{"formula": "FrSe2Y", "sg": "No. 166", "case": "uniaxial strain ε = +0.8% along [11-20]", "xc": "PBEsol", "calculated smallest direct gap [eV]": 2.081}